With r²SCAN+rVV10, we obtain for LiMg4Sb3 (R-3m) a decomposition energy ΔE_d (compound minus competing phases) of 10 meV per atom.

With HSE06, we obtain for K5V3F20 (P-1) a calculated VBM–CBM gap of 3.7 eV.

With HSE06, we obtain for NbSi2P4H (P6_3/mmc) a calculated VBM–CBM gap of 2.1 eV.

With HSE06, we obtain for LiH (Fm-3m) a calculated VBM–CBM gap of 4.0 eV.

With PBEsol, Reuss's bound at 300 K, we obtain for PrGaSb2 (C222_1) a PBEsol Reuss bulk modulus K_R at 300 K of 62.7 GPa.

With r2SCAN, we obtain for ReNiRu2 (Pmm2) a V/N of 13 A^3/atom.

Calculations on KCuCl2 (I4/mcm) with r2SCAN yield a mass density of 2.76 g/cc and a decomposition energy ΔE_d (compound minus competing phases) of 20 meV per atom.

Calculations on Li4CuCl3 (Pm-3m) (start: r²SCAN) with GW (G0W0@r²SCAN) yield a calculated VBM–CBM gap of 4.4 eV.

Calculations on Li2TlBi2 (I4mm) with r²SCAN+rVV10 yield a mass density of 8.43 g/cc, a decomposition energy ΔE_d (compound minus competing phases) of 76 meV per atom, a crystal binding energy relative to isolated atoms of 2.40 eV per atom and a density of states at the Fermi energy of 0.36 per eV per atom.

Calculations on La4Bi3 (I-43d) with r2SCAN yield a formation enthalpy of -1.1 eV per atom.

Calculations on Li2MgTl (Fm-3m) with r2SCAN yield a mass density of 5.35 g/cc, a decomposition energy ΔE_d (compound minus competing phases) of 33 meV per atom, a crystal binding energy relative to isolated atoms of 1.96 eV per atom and a density of states at the Fermi energy of 0.29 per eV per atom.

With HSE06, we obtain for CsTaS3 (Cmc2_1) a calculated VBM–CBM gap of 1.3 eV.

With r²SCANh, we obtain for Cs4Cu2PdS6 (C2/m) a net magnetization of 0.0 Bohr magnetons per atom.

Calculations on InTeCl (Pnnm) with DD-r²SCANH with spin-orbit coupling yield an excess of the smallest direct bandgap over the fundamental bandgap at the DD-r2SCANH level of 0.00 eV.

Calculations on FeAs2 (Pnnm) (temperature: 300) with Boltzmann equation in PET-MAD (on a structure that the potential relaxed and DFT didn't) yield a κ-weighted median phonon MFP (MLIP, BTE, 300 K) of 55.3 nm.

Calculations on NaScS2 (R-3m) with r²SCAN+rVV10 (remark: without LO-TO splitting) yield a maximum zone-center phonon frequency (no LO-TO splitting) of 348 cm⁻¹.

With r2SCAN, we obtain for Ba2Sr2Ti3GeO12 (R-3m) (remark: without LO-TO splitting) a maximum zone-center phonon frequency (no LO-TO splitting) of 854 cm⁻¹.

Calculations on Lu2Cu2HgSe5 (R3m) with HSE06 yield a calculated minimum direct band gap of 1.42 eV, a mass density of 7.38 g/cc and a decomposition energy ΔE_d (compound minus competing phases) of 27 meV per atom.

With r²SCAN with independent particles and HSE06's gap, we obtain for Nb2O5 (I4_1/amd) a high-frequency dielectric constant ε_∞ in the independent-particle approximation of 5.15, a constringence of 16.1, a difference in optical absorption threshold between polarizations of 0.51 eV, a maximum theoretical power conversion efficiency (PCE) of a solar absorber layer 500 nm thick of 0.2 % and an optical absorption coefficient α at 589 nm of 0.00 per μm.

With r2SCAN, we obtain for RaPdH3 (I4/mmm) a mass density of 7.63 g/cc, a decomposition energy ΔE_d (compound minus competing phases) of -18 meV per atom and a crystal binding energy relative to isolated atoms of 3.01 eV per atom.

Calculations on Bi(CO3)F (Fdd2) with HSE06 yield a calculated minimum direct band gap of 6.09 eV, a calculated band gap including spin-orbit coupling of 5.18 eV, a mass density of 3.63 g/cc and a decomposition energy ΔE_d (compound minus competing phases) of 67 meV per atom.

In experiments on InSe (R3m), the density is 5.59 g/cm³ (rhombohedral). Calculations on gamma-InSe (R3m) with r²SCAN+rVV10 yield a mass density of 5.47 g/cc, a decomposition energy ΔE_d (compound minus competing phases) of -42 meV per atom and a crystal binding energy relative to isolated atoms of 3.33 eV per atom.

As measured, Ba2YNbO6 (Fm-3m) has a density of 6.11 g/cm³. With r2SCAN, we obtain for Ba2YNbO6 (Fm-3m) a mass density of 6.06 g/cc, a decomposition energy ΔE_d (compound minus competing phases) of -68 meV per atom and a crystal binding energy relative to isolated atoms of 6.56 eV per atom.

With HSE06, we obtain for GaTeCl (P6_3mc) a calculated minimum direct band gap of 2.79 eV.

With r²SCAN+U, we obtain for CsLiMoO4 (Pc) a net magnetization of 0.0 Bohr magnetons per atom.

Calculations on CaLa2S4 (I-42d) with r2SCAN yield a formation enthalpy of -2.5 eV per atom.

With r²SCAN+rVV10, we obtain for Tl3BaInI6 (Cmc2_1) a mass density of 5.79 g/cc, a decomposition energy ΔE_d (compound minus competing phases) of 37 meV per atom and a crystal binding energy relative to isolated atoms of 2.90 eV per atom.

Calculations on Cs2AgBiCl6 double perovskite (Fm-3m) with HSE06+D3 yield a calculated minimum direct band gap of 3.88 eV, a mass density of 4.30 g/cc and a decomposition energy ΔE_d (compound minus competing phases) of -15 meV per atom.

With r²SCAN+rVV10, we obtain for KTiIO6 (P312) a static dielectric constant ε_0 of 10.

With r²SCAN+rVV10, we obtain for IrTeI (P-3m1) a calculated minimum direct band gap of 1.18 eV.

As measured, Zn2GeO4 (hexagonal, R-3) has a density of 4.82 g/cm³. With r2SCAN, we obtain for Zn2GeO4 (I-42m) a mass density of 4.85 g/cc, a decomposition energy ΔE_d (compound minus competing phases) of 55 meV per atom and a crystal binding energy relative to isolated atoms of 4.30 eV per atom.

Calculations on SrPd3B2 (P6/mmm) with r²SCAN, from the optical spectrum yield a plasma frequency of the conduction electrons of 4.50 eV.